Q: What does r2SCAN give for hexagonal Ti (titanium) (P6$_{3}$/mmc) (pure shear stress on the (10$\bar{1}$0) plane in the [$\bar{1}$2$\bar{1}$0] direction) (remark: in r2SCAN the structure is unstable, or nearly so, even before it's strained)?
A: The E$_{strain}$ at shear strain γ = 1.4% is 0.6 meV atom⁻¹, the E$_{strain}$ at shear strain γ = 3.5% is 3.4 meV atom⁻¹, the E$_{strain}$ at shear strain γ = 7% is 13.0 meV atom⁻¹, the E$_{strain}$ at shear strain γ = 8.8% is 19.8 meV atom⁻¹, the E$_{strain}$ at shear strain γ = 10.5% is 27.2 meV atom⁻¹ and the E$_{strain}$ at shear strain γ = 11.4% is 30.9 meV atom⁻¹.